polar orthorhombic Hf0.5Zr0.5O2 with Te substituting for 6.25% of the cations, no applied stress, random alloy modelled by one Hf15Zr15Te2O64 SQS, single-domain, axis convention: 1 the longest axis, 3 parallel to P on the fluorite-referenced branch / r2SCAN+rVV10 (remark: not checked against measurements) / e33 -1.11 C m⁻² / e31 -1.59 C m⁻² / e32 -1.32 C m⁻² / e15 -0.27 C m⁻² / e24 0.67 C m⁻²
wurtzite AlN containing 33.3 at.% ytterbium relative to total cations, stress-free, Al32Yb16N48 SQS supercell, one configuration, monodomain / HSE (remark: not checked against measurements) / e33 2.18 C m⁻² / e31 -0.76 C m⁻² / e15 -0.33 C m⁻² / effective piezoelectric stress coefficient e31,f of a clamped film -1.97 C m⁻²